Calculated properties

When TaW2 (Fmmm) is calculated with MACE-MPA-0 (machine-learned potential), the formation energy per atom is -0.1 eV/atom.